{"formula": "cubic BiKO3", "sg": "Pn-3", "case": "neutral vacancy on the K sublattice (3-fold site), 60-atom cell, from the pure elements", "xc": "LDA", "remark": "doubtful: it includes the strain energy of another functional's geometry", "E_f [eV]": 4.76}
{"formula": "cubic SrFrF3", "sg": "Pm-3m", "case": "neutral vacancy on the Sr sublattice, 35-atom cell, from the pure elements", "xc": "SOGGA", "remark": "doubtful: it includes the strain energy of another functional's geometry", "E_f [eV]": 13.04}
{"formula": "triclinic La6Ge3I5", "sg": "P-1", "case": "neutral vacancy on the La sublattice (next to 4 Ge and 2 I), 28-atom cell, from the pure elements", "xc": "HSE06", "remark": "doubtful: it includes the strain energy of another functional's geometry", "E_f [eV]": 4.98}
{"formula": "trigonal Al2Cu3Ag", "sg": "P3m1", "case": "neutral vacancy on the Cu sublattice (site 3 of 3), 54-atom cell, from the pure elements", "xc": "HSE06", "remark": "doubtful: it includes the strain energy of another functional's geometry", "E_f [eV]": 0.82}
{"formula": "rhombohedral ZnPdLa2O6", "sg": "R-3", "case": "neutral vacancy on the La sublattice, 30-atom cell, from the pure elements", "xc": "r²SCAN", "E_f [eV]": 12.98}
{"formula": "monoclinic Sn3GeSi10", "sg": "Cm", "case": "neutral vacancy on the Si sublattice (site 6 of 10), 42-atom cell, from the pure elements", "xc": "PET-MAD-S 1.6 (machine-learned potential)", "E_f [eV]": 2.23}
{"formula": "monoclinic AlGa5PAs5", "sg": "Cm", "case": "neutral vacancy on the As sublattice (site 4 of 5), 36-atom cell, from the pure elements", "xc": "HSE06", "remark": "doubtful: it includes the strain energy of another functional's geometry", "E_f [eV]": 3.90}
{"formula": "orthorhombic Zn3AuSr4", "sg": "Pmm2", "case": "neutral Xe interstitial, 32-atom cell, from the pure elements", "xc": "PBEsol", "E_f [eV]": 2.85}
{"formula": "orthorhombic NiCoCuS4", "sg": "Imma", "case": "neutral Ni-on-S antisite defect (next to 1 Co, 1 Cu and 2 Ni), 28-atom cell, from the pure elements", "xc": "LDA", "remark": "doubtful: it includes the strain energy of another functional's geometry", "E_f [eV]": 2.59}
{"formula": "HfTiMnRh", "sg": "P4mm", "case": "neutral Hf vacancy, 32-atom cell, from the pure elements", "xc": "r²SCAN", "E_f [eV]": 3.72}
{"formula": "tetragonal Ga2Pt9Ta", "sg": "P4/mmm", "case": "neutral vacancy on the Pt sublattice (site 1 of 4), 24-atom cell, from the pure elements", "xc": "PBEsol", "E_f [eV]": 2.08}
{"formula": "LiScNiSi", "sg": "F-43m", "case": "neutral Li-on-Sc antisite, 32-atom cell, from the pure elements", "xc": "r²SCAN", "remark": "doubtful", "E_f [eV]": 1.62}